Calculations on Pb5Bi2Se8 (P-3m1) with G0W0@r2SCAN (with r2SCAN's spin-orbit coupling added) yield a calculated least direct gap by G0W0 with spin-orbit coupling of 0.46 eV and a calculated excess of the least direct gap over the band gap by G0W0 with spin-orbit coupling of 0.00 eV.

Calculations on Bi2In3S7 (#36) with r2SCAN+rVV10 yield a volume of 25 Å³ per atom.

With r²SCAN, we obtain for Fe2TiAl (#225) a largest atomic moment of 0.79 μB, a magnetisation of 0.23 T, a size of the spin polarisation at Fermi level of 93 % and a lead of parallel spins over the best other order of 27 meV per magnetic atom. Experiment gives Fe2TiAl (phase not stated) a saturation moment per atom of 0.0275 μB (4.2 K).

With r²SCAN, we obtain for Sr8Rh3RuO16 (#82) (remark: the magnetic order is undecided) a net moment of 0.2 μB per atom.

Calculations on a (001)-oriented Rh3AuZn4 surface (#47) with r²SCAN yield an adsorption energy of whole H2O in r2SCAN of -0.37 eV.

Calculations on Si at an interstitial site in V8C7 (#212) with r²SCAN yield a binding energy of one added Si atom of -4.33 eV, a volume that one added Si atom takes up of 11.0 Å³ and a change of the cell's net moment with one Si atom added of 0.00 μB.

With r2SCAN+rVV10, we obtain for PbSn(BO3)2 (#148) a volume of 12 Å³ per atom.

Calculations on Li2Co3NbO8 (#166) with r2SCAN+rVV10 yield a density of 5.14 g/cm³, an energy above competing phases of 61 meV/atom and a cohesive energy of 5.37 eV/atom.